Computed values

compound, space group, system, theory, remark, result
reaction MoF₆* + Si* → MoF₅* + SiF* on Mo(110) precovered with 10.7 Si per nm², -, slab cell with a surface area of 1.12 nm², rev-vdW-DF2, "this method missed its lab check on clean surfaces' barriers; the surface itself rearranges; only an estimate, as no saddle converged; the clean surface's value is doubtful; further bonds break past the saddle", "coverage-induced shift of the transition-state energy from its clean-surface value, both relative to the gas phase 1.00 eV"
TS for H penetration into the Al/Sc-terminated Al₃Sc(111) surface, -, "hydrogen coverage 1.1 nm⁻², connecting the most favorable sites at most 2.15 Å and 2.15–4.3 Å beneath the surface", rev-vdW-DF2, -, Δr_max (host atoms) 0.23 Å; lattice distortion energy of the host 0.24 eV
non-crystalline InGaZnO₄ formed by cooling at 270 kelvin per picosecond, -, "O atom (bonded to 2 Ga and 1 Zn; 1.92 Å from the defect) at interstitial H (charge +1; as a hydroxyl; nearest metals Zn at 2.4 Å, Zn at 2.6 Å, In at 2.7 Å, Ga at 3.0 Å and In at 3.0 Å)", r2SCAN, such values missed their lab check; a learned potential made the glass; includes a lasting rearrangement of the glass, NQCC C_Q for ¹⁷O 3.97 MHz; asymmetry parameter η of the electric field gradient tensor 0.26
"P21/c Hf₀.₅Zr₀.₅O₂ co-doped with 12.5% Gd and 6.25% Ti on the cation sublattice, charge-compensated by vacancies on 3.12% of O sites", -, "zero external stress, random alloy modelled by one Hf₁₃Zr₁₃Gd₄Ti₂O₆₂ SQS", r2SCAN, not checked against measurements; the polar phase is strongly distorted, energy referenced to the polar Pca21 structure -25.1 meV per formula unit
arsenic triselenide, "C2/m, No. 12", "zinc-on-arsenic substitution, 4i Wyckoff site, 6 Se neighbours, mean distance 2.68 Å", DD-RSH-CAM, -, "nearest-neighbour Zn–Se distance, charge state -1 2.49 Å; Δr(Zn) from the lattice site, q = -1 0.53 Å"
"di-sec-butylamine adsorbed on hydroxylated α-Al2O3(0001), with 15.3 bridging OH per nm²", -, "molecular adsorbate, areal density 0.73 nm⁻²", r2SCAN+rVV10, -, surface deformation energy 0.07 eV; adsorbate strain energy (distortion/interaction analysis) 0.11 eV; adsorbate-surface interaction energy relative to the deformed fragments -1.10 eV; change in nonlocal dispersion energy on adsorption -0.57 eV
"wurtzite AlN with Mg on 12.5% of the cation sites and Hf on 12.5% of the cation sites, with the dopants filling adjacent basal planes in turn", -, "stress-free, Al36Mg6Hf6N48 cell, single domain", r2SCAN, the same calculation in r2SCAN+rVV10 missed its lab check, "33 component of the piezoelectric strain tensor d 5.6 pm/V; 31 component of the piezoelectric strain tensor d -2.3 pm/V; 15 component of the piezoelectric strain tensor d -5.0 pm/V; effective thin-film piezoelectric constant d33,f, clamped in plane, along c 3.95 pm/V"
(111)-oriented bixbyite In₂O₃ with a bare surface, -, "surface O atom (bonded to 3 In, and to Si of the adsorbate; 0.2 Å above the adsorbate-free surface's top heavy atom) beside reacted SiMe3Cl (split into C3H9Si (on O) and Cl (on In)), θ = 0.56 nm⁻²", r2SCAN ΔSCF on r2SCAN+rVV10 geometries, "its lab check passed, but had no case like this; other products may be lower", "O 1s BE (vs. E_vac of the adsorbate-free surface, one-point calibration to experiment) 535.90 eV; O 1s binding energy shift relative to the substrate peak 0.96 eV; initial-state component of the O 1s binding energy shift with respect to the substrate line 0.43 eV; ΔBE_final(O 1s) vs. substrate peak 0.53 eV"
amorphous SiO2 with 4.1 OH per nm², -, "reaction tBuCOOH → O2CtBu* + H* (by O-H scission, opening one of the surface's Si-O bonds; tBuCOOH = pivalic acid), 1.45 nm² cell, gas at 10 Pa", transition-state theory on r2SCAN+rVV10, this method missed its lab check on sticking probabilities; one patch of a glass that a learned potential made; the slab has a lower form; with estimated vibrations, "log10 of the pre-exponential factor for the reaction from the adsorbed state in s⁻¹ at 250 °C 12.5; lg(k/s⁻¹) for the reaction starting from the adsorbed state, 250 °C 0.7"
neon–selenium neutral-atom pair in isolation, -, for the lowest-energy unrestricted determinant found, scalar-relativistic r2SCAN, "spin-contaminated, so the true ground state's may differ", excess of α over β electrons at an interatomic distance of 0.5 Å 0.00
amorphous In-Ga-Zn oxide (In:Ga:Zn = 4:2:3), -, "O atom (bonded to 1 In, 1 Ga and 2 Zn at 1.90 to 2.27 Å), defect-free, quenched sample 3", HSE06 on r2SCAN geometries, such values missed their lab check; a learned potential made the glass, NQCC C_Q for ¹⁷O 1.75 MHz
bare C54 TiSi₂(001) surface, -, "reaction [C4H7O]* + Hf(NMe2)4 → NMe2* + [C4H7O]Hf(NMe2)3* (Hf(NMe2)4 = tetrakis(dimethylamido)hafnium) at a full inhibitor layer of butanal (bound by butanal → C4H7O* + H*; 3.8 per nm²), less one molecule per cell,, in-plane cell area 1.57 nm²", r2SCAN+rVV10, not checked against measurements; the slab has a lower form, "reaction energy to the adsorbed products, relative to the separated reactants -0.34 eV"
a-Si₃N₄ slab terminated by NH₂ (4.3 nm⁻²) and NH (4.3 nm⁻²), -, "HfCl4 adsorbed on a full inhibitor layer of benzenethiol (bound by PhSH + NH2* → C6H5S* + NH3; 3.4 per nm²), less one molecule per cell,, in-plane cell area 1.16 nm²", ωB97M-V//r2SCAN+rVV10, not checked against measurements; one patch of a glass that a learned potential made; the slab has a lower form, "molecular adsorption energy, E(surface + molecule) − E(surface) − E(molecule) -1.50 eV"
H₃PO₄-assisted hydrolysis of the Si–N bond in the silicon nitride cluster model Si(NHSiH₃)₂F-NHSiH₃ in aqueous solution, -, "associative pathway, 3 additional explicit waters, etchant concentration 1 mol/L", r2SCAN-D4/SMD//B3LYP-D4, this method missed its lab check, "Gibbs energy of the seventh transition state relative to the separated reactants (H transfer, 25 °C) 3.5 kJ/mol; G(Int7, adduct) − G(separated reactants) at 25 °C 6.1 kJ mol⁻¹; Gibbs energy of the eighth transition state relative to the separated reactants (Si-N breaks, 25 °C) 19.2 kJ/mol; Gibbs free energy of the product complex relative to the separated reactants at 25 °C -33.5 kJ mol⁻¹"
an adlayer of atomic H on Al-terminated NiAl(100), -, 1.0 nm² cell, rev-vdW-DF2, -, "Φ at 8.0 adsorbates per nm² 5.15 eV; Δq_Bader per adsorbate (mean, negative for electron gain) at 8.0 nm⁻² -0.73 e; Φ at 10.0 adsorbates per nm² 5.60 eV; Δq_Bader per adsorbate (mean, negative for electron gain) at 10.0 nm⁻² -0.70 e; Φ at 12.1 adsorbates per nm² 5.92 eV; Δq_Bader per adsorbate (mean, negative for electron gain) at 12.1 nm⁻² -0.66 e"
an isolated pair of neutral Be and Ti atoms, -, lowest electronic state found, scalar-relativistic r2SCAN, -, ΔE from the lowest to the next-lowest electronic configuration found at R = 0.1 Å 0.22 eV; ΔE from the lowest to the next-lowest electronic configuration found at R = 0.125 Å 0.23 eV; ΔE from the lowest to the next-lowest electronic configuration found at R = 0.2 Å 0.24 eV; ΔE from the lowest to the next-lowest electronic configuration found at R = 0.25 Å 0.01 eV; ΔE from the lowest to the next-lowest electronic configuration found at R = 0.3 Å 0.20 eV; ΔE from the lowest to the next-lowest electronic configuration found at R = 0.35 Å 0.60 eV